HfCl [R-3m, #166] was studied in r²SCAN, where its shear modulus μ equals 13 GPa and its E equals 35 GPa. InCdAsS [R3m, #160] was studied in r²SCAN, where its shear modulus μ equals 23 GPa and its E equals 62 GPa. ScRbHBP2O9 [P-1, #2] was studied in r²SCAN, where its shear modulus μ equals 35 GPa and its E equals 89 GPa. Within r²SCAN, AlTaTi2C2 [P6_3/mmc, #194] is found to have a shear modulus μ of 134 GPa and an E of 322 GPa. Within r2SCAN+U, WGd2O6 [P2_12_12_1, #19] is found to have a shear modulus μ of 61 GPa and an E of 161 GPa. Within r²SCAN, ScAsSe [Pnma, #62] is found to have a shear modulus μ of 51 GPa and an E of 128 GPa. NdMnO4 [P21/c] was studied in r²SCAN, where its shear modulus μ equals 47 GPa and its E equals 124 GPa. Within r²SCAN, NiNbSi [Pnma, #62] is found to have a shear modulus μ of 105 GPa and an E of 272 GPa. Within r²SCAN, Be2SrN2 [I4/mcm, #140] is found to have a shear modulus μ of 75 GPa and an E of 184 GPa. Ba3PdCd3 [C2/m] was studied in r²SCAN, where its shear modulus μ equals 9 GPa and its E equals 25 GPa. Within GGA-PBEsol, Mo5C2 [C2/c, #15] is found to have a shear modulus μ of 136 GPa and an E of 354 GPa. Within r2SCAN+rVV10, TiTeS [P-3m1, #164] is found to have a shear modulus μ of 24 GPa and an E of 58 GPa. CuEr4S3 [Cmmm, #65] was studied in r²SCAN, where its shear modulus μ equals 46 GPa and its E equals 118 GPa. MgTi4N5 [I4/m] was studied in r²SCAN, where its shear modulus μ equals 205 GPa and its E equals 491 GPa. Within r²SCAN, Mg3HfCu8 [R3m] is found to have a shear modulus μ of 51 GPa and an E of 134 GPa. Within r2SCAN+U, Co2K6O7 [P2_1/c, #14] is found to have a shear modulus μ of 19 GPa and an E of 49 GPa. Within r²SCAN, AuIr16Hf15La8 [P-4m2, #115] is found to have a shear modulus μ of 26 GPa and an E of 73 GPa. Within r²SCAN, LaMg3Rh [P21/m] is found to have a shear modulus μ of 20 GPa and an E of 52 GPa. Within r2SCAN+rVV10, SnCa3Se4 [P4/mmm, #123] is found to have a shear modulus μ of 34 GPa and an E of 83 GPa. PdNiGe [Pnma, #62] was studied in r²SCAN, where its shear modulus μ equals 49 GPa and its E equals 134 GPa. Co6Sr12GeSi11O42 [P1, #1] was studied in r2SCAN+U, where its shear modulus μ equals 42 GPa and its E equals 110 GPa. Bi3LuO6 [Ia-3, #206] was studied in r²SCAN, where its shear modulus μ equals 11 GPa and its E equals 31 GPa. Within r²SCAN, NbHfB3 [Cmcm, #63] is found to have a shear modulus μ of 231 GPa and an E of 537 GPa. Within r²SCAN, Zr4CN3 [Pm-3m] is found to have a shear modulus μ of 171 GPa and an E of 421 GPa. Within r²SCAN, TcNb7Li24O32 [Cm, #8] is found to have a shear modulus μ of 64 GPa and an E of 160 GPa. Within GGA-PBEsol, Ru8La3B6 [Fmmm, #69] is found to have a shear modulus μ of 75 GPa and an E of 200 GPa. Within r²SCAN, AlCo3Y2 [R-3m, #166] is found to have a shear modulus μ of 38 GPa and an E of 102 GPa. G-phase Al12Mn was studied in r²SCAN, where its shear modulus μ equals 66 GPa and its E equals 156 GPa. Within r²SCAN, ZnBF5 [C2/c, #15] is found to have a shear modulus μ of 19 GPa and an E of 49 GPa. Within r2SCAN+rVV10, X2-Sc2SiO5 is found to have a shear modulus μ of 66 GPa and an E of 168 GPa. Th3P2Te [P-3m1, #164] was studied in r²SCAN, where its shear modulus μ equals 41 GPa and its E equals 108 GPa. La2Al7 [P-3m1] was studied in r²SCAN, where its shear modulus μ equals 48 GPa and its E equals 117 GPa.